{"compound": "a-HfO2 with a surface OH coverage of 6.7 per nm²", "system": "reaction O-H* + HfCpCl3 → O-HfCl3* + CpH (HfCpCl3 = trichloro(cyclopentadienyl)hafnium) at a full inhibitor layer of butanethiol (bound by BuSH + OH* → C4H9S* + H2O; 3.3 per nm²), less one molecule per cell,, cell footprint 1.19 nm²", "method": "HSE06-D3(BJ)//r2SCAN+rVV10", "remark": "not checked against measurements; one patch of a glass that a learned potential made", "ΔE‡ relative to the separated reactants [eV]": -0.02, "activation energy from the adsorbed state [eV]": 1.66, "change in transition-state energy on inhibition, inhibited minus uninhibited, most favourable site on each surface [eV]": 1.29, "reaction energy before product desorption, relative to the separated reactants [eV]": -0.56, "E(separated products) − E(separated reactants) [eV]": -0.86}
{"compound": "bare W(110) slab", "system": "reaction Mo(PhEt)2 → C16H19Mo* + H* (by C-H scission; Mo(PhEt)2 = bis(ethylbenzene)molybdenum) at a full inhibitor layer of aniline (bound by aniline → C6H6N* + ½ H2; 2.7 per nm²), surface cell area 1.48 nm², p = 10 Pa", "method": "transition-state theory on optB88-vdW//r2SCAN+rVV10", "remark": "not checked against measurements; a structure isn't fully relaxed; with estimated vibrations", "log10 of the reactive sticking probability at 250 °C": -6.7}
{"compound": "bare Cu(111)", "system": "reaction AlH3(NMe3) → AlH3* + NMe3* (AlH3(NMe3) = trihydrido(trimethylamine)aluminium) at a full inhibitor layer of butanethiol (bound by BuSH → C4H9S* + ½ H2; 6.1 per nm²), 1.48 nm² cell", "method": "r2SCAN+rVV10", "remark": "not checked against measurements; includes a rearrangement of the surface; other bonds change too; the inhibitors move aside, over an unknown barrier", "reaction energy before product desorption, relative to the separated reactants [eV]": -0.28}
{"compound": "amorphous SiO2 with 4.1 OH per nm²", "system": "reaction [C8H17O3P]H* + Ru(EtCp)2 → [C8H17O3P]Ru(EtCp)* + EtCpH (Ru(EtCp)2 = bis(ethylcyclopentadienyl)ruthenium) at a full inhibitor layer of octylphosphonic acid (bound by OctPO3H2 + OH* → PC8H18O3* + H2O; 4.1 per nm²), 1.45 nm² cell, gas at 10 Pa", "method": "transition-state theory on r2SCAN+rVV10", "remark": "not checked against measurements; from a constrained structure, not a true saddle; one patch of a glass that a learned potential made; the slab has a lower form; with estimated vibrations", "Ea(from adsorbed state, 250 °C) in the Arrhenius rate law [eV]": 5.65, "log10 of the first-order pre-exponential factor for reaction of the adsorbed species in s⁻¹ at 250 °C": 11.1, "base-10 logarithm of the unimolecular rate constant from the adsorbed state in s⁻¹ at 250 °C": -43.3, "log10 of the reactive sticking probability at 250 °C": -56.6}
{"compound": "Ru(0001) + (2×2)-O_hcp at θ = 1/4", "system": "reaction [C6H6N]H* + Ru(EtCp)2 → [C6H6N]Ru(EtCp)* + EtCpH (Ru(EtCp)2 = bis(ethylcyclopentadienyl)ruthenium) at a full inhibitor layer of aniline (bound by aniline → C6H6N* + ½ H2; 4.0 per nm²), surface cell area 1.76 nm², p = 10 Pa", "method": "transition-state theory on optB88-vdW//r2SCAN+rVV10", "remark": "not checked against measurements; from a constrained structure, not a true saddle; with estimated vibrations", "base-10 logarithm of the unimolecular rate constant from the adsorbed state in s⁻¹ at 250 °C": -35.7}
{"compound": "Cu2O(100) with 5.6 bridging OH per nm² (a model of copper's native oxide), carrying the product of O-H* + MoO2(acac)2 → O-MoO2(acac)* + Hacac", "system": "reaction MoO2(acac)* + H2 → MoHO(OH)(acac)*, cell footprint 1.43 nm²", "method": "optB88-vdW//r2SCAN+rVV10", "remark": "not checked against measurements; the precursor's own reaction is doubtful", "activation energy from the adsorbed state [eV]": 1.36, "ΔE‡ relative to the separated reactants [eV]": 1.24, "reaction energy before product desorption, relative to the separated reactants [eV]": 0.31}
{"compound": "bare TiN(100)", "system": "reaction [C4H9S]* + Mo(CO)6 → [C4H9S]Mo(CO)5* + CO at a full inhibitor layer of butanethiol (bound by BuSH → C4H9S* + ½ H2; 5.6 per nm²), 1.78 nm² cell, gas at 10 Pa", "method": "transition-state theory on optB88-vdW//r2SCAN+rVV10", "remark": "not checked against measurements; from a constrained structure, not a true saddle; the reference layer relaxed to a lower form; with estimated vibrations", "log10 of the reactive sticking probability at 250 °C": -52.3}
{"compound": "F-terminated amorphous Al2O3 (7.2 F nm⁻²)", "system": "reaction [C6H6N]H* + Hf(NMe2)4 → [C6H6N]Hf(NMe2)3* + HNMe2 (Hf(NMe2)4 = tetrakis(dimethylamido)hafnium) at a full inhibitor layer of aniline (bound by aniline → aniline*; 0.9 per nm²), cell footprint 1.11 nm²", "method": "r2SCAN+rVV10", "remark": "not checked against measurements; an unconfirmed saddle; one patch of a glass that a learned potential made; the slab has a lower form", "ΔE‡ relative to the separated reactants [eV]": -1.02, "activation energy from the adsorbed state [eV]": 0.59}
{"compound": "bare Rh(111) slab", "system": "reaction MoCl5 → MoCl4* + Cl* at a full inhibitor layer of aniline (bound by aniline → C6H6N* + ½ H2; 3.0 per nm²), less one molecule per cell,, cell footprint 0.99 nm²", "method": "optB88-vdW//r2SCAN+rVV10", "remark": "not checked against measurements; its electronic state is in doubt; other bonds change too; r2SCAN+rVV10's magnetism here may be an artefact; the inhibitors move aside, over an unknown barrier", "ΔE‡ relative to the separated reactants [eV]": -2.71, "change in transition-state energy on inhibition, inhibited minus uninhibited, most favourable site on each surface [eV]": 1.37, "reaction energy before product desorption, relative to the separated reactants [eV]": -3.13}
{"compound": "hexagonal-phase La2O3(0001) hydroxylated to 10.0 OH groups/nm²", "system": "tricarbonyl(trimethylenemethane)ruthenium adsorbed, cell footprint 1.20 nm²", "method": "ωB97M-V//r2SCAN+rVV10", "remark": "not checked against measurements; includes a rearrangement of the surface; the slab has a lower form; the surface has many forms, and lower ones may exist", "molecular E_ads, negative for exothermic adsorption [eV]": -0.75}
{"compound": "amorphous Si3N4 with 4.3 NH2 and 4.3 NH per nm²", "system": "reaction N-H* + Hf(NMe2)4 → N-Hf(NMe2)3* + HNMe2 (Hf(NMe2)4 = tetrakis(dimethylamido)hafnium) at a full inhibitor layer of (3-aminopropyl)triethoxysilane (bound by APTES → SiC9H22NO3* + H*; 1.7 per nm²), 1.16 nm² cell", "method": "ωB97M-V//r2SCAN+rVV10", "remark": "not checked against measurements; its edge-sharing tetrahedra may be unusually reactive; one patch of a glass that a learned potential made; the reference layer relaxed to a lower form; the slab has a lower form", "reaction energy before product desorption, relative to the separated reactants [eV]": -1.47}
{"compound": "amorphous MoO3, OH coverage 4.1 nm⁻² (native MoOx model)", "system": "reaction O-H* + Hf(NMe2)4 → O-Hf(NMe2)3* + HNMe2 (Hf(NMe2)4 = tetrakis(dimethylamido)hafnium) at a full inhibitor layer of butylphosphonic acid (bound by BuPO3H2 + OH* → PC4H10O3* + H2O; 3.4 per nm²), less one molecule per cell,, cell footprint 1.46 nm²", "method": "HSE06-D3(BJ)//r2SCAN+rVV10", "remark": "not checked against measurements; a structure isn't fully relaxed; its electronic state is in doubt; one patch of a glass that a learned potential made; the reference layer relaxed to a lower form", "reaction energy before product desorption, relative to the separated reactants [eV]": -2.16, "E(separated products) − E(separated reactants) [eV]": -1.98}
{"compound": "amorphous WO3 with 4.1 OH per nm² (a model of tungsten's native oxide), carrying the product of O-H* + Ru(cymene)(chd) → O-Ru(chd)(cymene·H)*", "system": "reaction Ru(chd)(cymene·H)* + H2 → RuH(chd)* + cymene·H2 (with further changes of bonds), surface cell area 1.46 nm², p = 10 Pa", "method": "transition-state theory on optB88-vdW//r2SCAN+rVV10", "remark": "not checked against measurements; a lower path may exist; one patch of a glass that a learned potential made; other bonds change too", "log10 of the site-normalized net reaction rate in s⁻¹ at 150 °C, with competing channels neglected": -9.5, "log10 of the site-normalized net reaction rate in s⁻¹ at 250 °C, with competing channels neglected": -6.3, "log10 of the site-normalized net reaction rate in s⁻¹ at 350 °C, with competing channels neglected": -4.3, "log10 of the site-normalized net reaction rate in s⁻¹ at 450 °C, with competing channels neglected": -3.1}
{"compound": "bare Pt(111) slab", "system": "reaction Ru(tmm)(CO)3 → Ru(tmm)(CO)2* + CO* (Ru(tmm)(CO)3 = tricarbonyl(trimethylenemethane)ruthenium) at a full inhibitor layer of pyridine (bound by pyridine → C5H4N* + ½ H2; 4.2 per nm²), less one molecule per cell,, cell footprint 1.67 nm²", "method": "r2SCAN+rVV10", "remark": "not checked against measurements; the inhibitors move aside, over an unknown barrier", "reaction energy before product desorption, relative to the separated reactants [eV]": -1.43}
{"compound": "bare Mo(110) slab", "system": "reaction MoF6 → MoF5* + F* at a full inhibitor layer of acetylacetone (enol) (bound by Hacac → C5H7O2* + ½ H2; 3.3 per nm²), surface cell area 1.54 nm², p = 10 Pa", "method": "transition-state theory on rev-vdW-DF2//r2SCAN+rVV10", "remark": "not checked against measurements; each molecule is taken to wait as the bound ion; the adsorbed precursor is ionized, so this holds only at about one per cell; with estimated vibrations", "base-10 logarithm of the unimolecular rate constant from the adsorbed state in s⁻¹ at 400 °C": -2.2}
{"compound": "amorphous Ta2O5 with 4.7 OH per nm², carrying the product of O-H* + Ru(acac)2(CO)2 → O-Ru(acac)(CO)2* + Hacac", "system": "reaction Ru(acac)(CO)2* + H2 → RuH(CO)2* + Hacac, surface cell area 1.27 nm², p = 10 Pa", "method": "transition-state theory on r2SCAN+rVV10", "remark": "not checked against measurements; one patch of a glass that a learned potential made; the precursor's own reaction is doubtful; the reference surface relaxed to a lower form; the slab has a lower form", "kB T² d ln k_des/dT for the gaseous product at 250 °C [eV]": 0.65, "lg(A/s⁻¹), desorption of the gaseous product, T = 250 °C": 18.0, "log10 of the rate coefficient for desorption of the gaseous product in s⁻¹ at 250 °C": 11.8}
{"compound": "AlN(0001), with NH2 on three in four of the top Al atoms and NH3 on the rest, carrying the product of Ru(chd)(CO)3 → Ru(chd)(CO)2* + CO", "system": "reaction Ru(chd)(CO)2* + H2 → RuH(CO)2(chd·H)*, surface cell area 1.00 nm², p = 10 Pa", "method": "transition-state theory on r2SCAN+rVV10", "remark": "not checked against measurements; the polar slab has an unscreened field; the surface rearranged as it relaxed", "log10 of the first-order pre-exponential factor for reaction of the adsorbed species in s⁻¹ at 250 °C": 12.8, "base-10 logarithm of the unimolecular rate constant from the adsorbed state in s⁻¹ at 250 °C": 8.8}
{"compound": "disordered RuO2 layer on Ru(0001), with 3.8 OH per nm² (a model of ruthenium's native oxide)", "system": "reaction Zr(NMe2)4 → C8H23N4Zr* + H* (by C-H scission; Zr(NMe2)4 = tetrakis(dimethylamido)zirconium), cell footprint 1.57 nm²", "method": "RPBE//r2SCAN+rVV10", "remark": "r2SCAN+rVV10 missed its lab check on barriers; its electronic state is in doubt; one patch of a glass that a learned potential made", "ΔE‡ relative to the separated reactants [eV]": 1.18}
{"compound": "wurtzite-type CoO(0001) surface with a bridging OH coverage of 5.7 nm⁻² (model of the native oxide of Co)", "system": "reaction [C4H9S]* + Ru(tmm)(CO)3 → [C4H9S]Ru(tmm)(CO)2* + CO (Ru(tmm)(CO)3 = tricarbonyl(trimethylenemethane)ruthenium) at a full inhibitor layer of butanethiol (bound by BuSH + OH* → C4H9S* + H2O; 5.7 per nm²), less one molecule per cell,, surface cell area 1.40 nm², p = 10 Pa", "method": "transition-state theory on optB88-vdW//r2SCAN+rVV10", "remark": "not checked against measurements; from a constrained structure, not a true saddle; the final products' energy is unknown; this method nearly closes the oxide's gap; with estimated vibrations", "log10 of the site-normalized net reaction rate in s⁻¹ at 150 °C, with competing channels neglected": -45.0, "log10 of the site-normalized net reaction rate in s⁻¹ at 250 °C, with competing channels neglected": -36.5, "log10 of the site-normalized net reaction rate in s⁻¹ at 350 °C, with competing channels neglected": -30.7}
{"compound": "uncovered Cu(111) compared with a SiOCH surrogate, methylated amorphous SiO2 carrying 2.8 Si-bound CH3 and 1.4 OH per nm²", "system": "initial uptake of TiI4 with no inhibitor, partial pressure of the precursor: 10 Pa", "method": "transition-state theory on optB88-vdW//r2SCAN+rVV10 (no better than guessing on published processes)", "remark": "r2SCAN+rVV10 missed its lab check on sticking probabilities; first steps on ideal surfaces, not a film's selectivity; one patch of a glass that a learned potential made; the slab may have a lower form; this approach missed its lab check on selectivity; uptake on Cu(111) may be too high", "log10 of the Cu(111)/SiOCH uptake rate ratio at 250 °C": 1.9, "log10 of the Cu(111)/SiOCH uptake rate ratio at 400 °C": 2.0}
{"compound": "amorphous Si2N2O with surface coverages of 1.7 nm⁻² for NH2, 3.4 nm⁻² for OH and 3.4 nm⁻² for NH", "system": "reaction N-H* + Mo(PhEt)2 → N-Mo(PhEt)(PhEt·H)* (Mo(PhEt)2 = bis(ethylbenzene)molybdenum), surface cell area 1.18 nm², p = 10 Pa", "method": "transition-state theory on HSE06-D3(BJ)//r2SCAN+rVV10", "remark": "r2SCAN+rVV10 missed its lab check on sticking probabilities; a lower path may exist; crowded by its periodic images; its edge-sharing tetrahedra may be unusually reactive; one patch of a glass that a learned potential made; the product can fall back, so it assumes a further step that takes 1 s; the slab has a lower form; with estimated vibrations", "log10 of the site-normalized net reaction rate in s⁻¹ at 150 °C, with competing channels neglected": -26.2, "log10 of the site-normalized net reaction rate in s⁻¹ at 250 °C, with competing channels neglected": -24.0, "log10 of the site-normalized net reaction rate in s⁻¹ at 350 °C, with competing channels neglected": -22.6, "log10 of the site-normalized net reaction rate in s⁻¹ at 450 °C, with competing channels neglected": -21.5}